Calculated properties

Q: What does r2SCAN+rVV10 with HSE06 band edges give for a vertical GeSe/phosphorene heterostructure of monolayers?
A: The electron barrier from the lower sheet into the upper is 0.612 eV.

Task: estimate the DFT (r2SCAN) result for the InP (110)–In interface.
Answer: interface energy 0.415 J/m²

Q: What does r2SCAN+rVV10 with HSE06 band edges give for Ir (001) deposited on baryte-structured BaSO$_{4}$ (001)?
A: The electron barrier is 4.58 eV.

Q: What does r2SCAN+rVV10 with HSE06 band edges give for the KCuO$_{2}$ (010)/CuAlSe$_{2}$ (101) heterojunction, fit 2?
A: The valence offset (film less substrate) is 0.885 eV and the conduction offset (film less substrate) is 1.52 eV.

Task: estimate the r2SCAN+rVV10 result for TeO$_{2}$ (100) on top of NaCl (100).
Answer: work of separation 0.244 J/m², shortest distance across 2.36 Å and interface dipole -0.552 eV

Task: estimate the r2SCAN+rVV10 with HSE06 band edges result for the MgBe$_{2}$N$_{2}$ (0001)/Ba$_{2}$ZrS$_{4}$ (001) heterojunction.
Answer: valence offset (film less substrate) 0.103 eV and conduction offset (film less substrate) 4.17 eV

Q: What does r2SCAN+rVV10 give for Pm-3m PdCu3(110) on F-43m SiC(110) (remark: this method failed a lab check: work of separation)?
A: The work of separation is 2.80 J/m².

Task: estimate the HSE06 + spin-orbit coupling result for the InGaAs (87.5% In)–In$_{0.8125}$Al$_{0.0625}$Ga$_{0.125}$As$_{0.875}$P$_{0.125}$ heterointerface, (001) orientation, at the in-plane lattice constant of GaSb.
Answer: electron barrier from the first layer into the second 0.138 eV, hole barrier from the first layer into the second 0.0323 eV, calculated first layer's gap 0.218 eV and calculated second layer's gap 0.389 eV

Q: What does r2SCAN+rVV10 give for Im-3m Ta(110) on Pm-3m SrTiO3(100) (remark: this method failed a lab check: work of separation)?
A: The work of separation is 3.03 J/m².

Task: estimate the r2SCAN+rVV10 result for NiSi (001) on top of tetragonal BaTiO$_{3}$ (110) (remark: this method failed a lab check: work of separation).
Answer: work of separation 1.50 J/m²

Task: estimate the r2SCAN+rVV10 result for P4/nmm LaSF(001) on Fm-3m PbS(100).
Answer: work of separation 1.07 J/m², shortest distance across 2.71 Å and interface dipole 0.868 eV

Q: What does r2SCAN+rVV10 with HSE06 band edges give for Pmmn CrSBr(001) on Fd-3m ZnGa2O4(110)?
A: The valence offset (film less substrate) is 1.45 eV and the conduction offset (film less substrate) is -1.23 eV.

Task: estimate the r2SCAN+rVV10 result for InSb (111)A on top of PtS$_{2}$ (0001).
Answer: work of separation 0.375 J/m² and shortest distance across 3.01 Å

Task: estimate the r2SCAN+rVV10 with HSE06 band edges result for the HgCdTe$_{2}$ (100) [zincblende (110)]/InP (110) heterojunction.
Answer: valence offset (film less substrate) 0.435 eV and conduction offset (film less substrate) -0.515 eV

Task: estimate the r2SCAN+rVV10 with HSE06 band edges result for the Y$_{3}$Al$_{5}$O$_{12}$ (110)/CuGaSe$_{2}$ (101) heterojunction.
Answer: valence offset (film less substrate) -3.01 eV and conduction offset (film less substrate) 1.87 eV

Q: What does r2SCAN+rVV10 with HSE06 band edges give for the BP (100)/GeS (100) heterojunction?
A: The valence offset (film less substrate) is 0.186 eV and the conduction offset (film less substrate) is 0.447 eV.